DFT results

Formula	System	Method	Remark	Diffusion activation energy of the defect (charge state +1, 100–400 °C) [eV]	Base-10 logarithm of the diffusivity prefactor D0 in cm²/s in the +1 charge state, 100–400 °C
H interstitial in an amorphous In-Sn mixed oxide (In:Sn = 5:1 by moles of metal)	155-atom sample no. 6	HSE06 + transition-state theory with r²SCAN prefactors	a learned potential made the glass; the activation energy is too high, to judge by measurements on In-Ga-Zn oxides	1.18	-1.1